Simulation summary

## La12Y11BiO24(O2)12 (Cm), (001) surface
DFT-r2SCAN results
surface energy: 0.86 J/m²

## ScRhO3 (P21/c), (012) surface
DFT-r2SCAN results
remark: may be polar
surface energy: 2.07 J/m²

## CsSb2S4 (P-1), (10-2) surface
r2SCAN+rVV10 results
surface energy: 0.33 J/m²

## Sc3S2 (P63mc), (20-23) surface
r2SCAN+rVV10 results
surface energy: 1.18 J/m²

## TiGe4O10 (P-1), (100) surface
DFT-r2SCAN results
surface energy: 1.11 J/m²

## selenium(VI) fluoride (R-3), (0001) surface
r2SCAN+rVV10 results
surface energy: 0.10 J/m²

## CsSbI4 (C2/c), (100) surface
r2SCAN+rVV10 results
surface energy: 0.16 J/m²

## Ca4Hg3Sb (Im-3m), (211) surface
DFT-r2SCAN results
surface energy: 0.69 J/m²

## Sc2MgO (R-3m), (0001) surface
DFT-r2SCAN results
surface energy: 1.25 J/m²

## BiAl2S4 (P4/nnc), (110) surface
r2SCAN+rVV10 results
surface energy: 0.47 J/m²

## LuAsO4 (I41/amd), (100) surface
DFT-r2SCAN results
surface energy: 0.74 J/m²

## Cu4SnP10 (R3m), (10-17) surface
DFT-r2SCAN results
remark: perhaps lowered by a distortion
surface energy: 0.85 J/m²

## Sr2(O2)F2 (C2/m), (11-2) surface
DFT-r2SCAN results
surface energy: 0.61 J/m²

## Sc2GeS (I41/amd), (001) surface
DFT-r2SCAN results
surface energy: 0.80 J/m²

## Sr2(CN2)F2 (P-3m1), (01-12) surface
r2SCAN+rVV10 results
surface energy: 0.65 J/m²

## ordered CdTe0.2Se0.8 (R3m), (11-26) surface
r2SCAN+rVV10 results
surface energy: 0.52 J/m²